First-principles data

LiNi3AlO5 in C2/m; r2SCAN+U; magnetic moment per atom 0.00 Bohr magnetons per atom
V4Ni2O9 in P-1; r2SCAN+U; magnetic moment per atom 0.00 Bohr magnetons per atom
RuIn7Mg8F40 in C2; DFT (r2SCAN) (remark: the magnetic order is undecided); magnetic moment per atom 0.05 Bohr magnetons per atom
AgK2P in Cmcm; r2SCAN+rVV10; magnetic moment per atom 0.00 Bohr magnetons per atom
CdCuSm in P-62m; DFT (r2SCAN) (remark: 4f moments left out); magnetic moment per atom 0.00 Bohr magnetons per atom
In2ZnCu2S5 in C2221; hybrid DFT (HSE06); magnetic moment per atom 0.00 Bohr magnetons per atom
Co2PuB2 in I4/mmm; DFT-PBEsol; magnetic moment per atom 0.96 Bohr magnetons per atom
Cd8Ag15NaSi8S32 in P1; r2SCANh; magnetic moment per atom 0.00 Bohr magnetons per atom
Ru3Hf3GeSb2 in P-62m; DFT (r2SCAN); magnetic moment per atom 0.00 Bohr magnetons per atom
SnNi3Zn2O8 in C2/m; DFT (r2SCAN); magnetic moment per atom 0.29 Bohr magnetons per atom
HgBi8Ge7Se20 in P3m1; r2SCAN+rVV10; magnetic moment per atom 0.00 Bohr magnetons per atom
C14 Fe2Nb; DFT (r2SCAN); magnetic moment per atom 1.48 Bohr magnetons per atom
AuRb4I3 in Cmmm; r2SCAN+rVV10; magnetic moment per atom 0.00 Bohr magnetons per atom
La12Mn3Al4Se28 in P1; DFT (r2SCAN) (remark: the magnetic order is undecided); magnetic moment per atom 0.06 Bohr magnetons per atom
TiRu2Ge in Fm-3m; DFT (r2SCAN); magnetic moment per atom 0.00 Bohr magnetons per atom
LiBa3N in C2/m; DFT (r2SCAN); magnetic moment per atom 0.00 Bohr magnetons per atom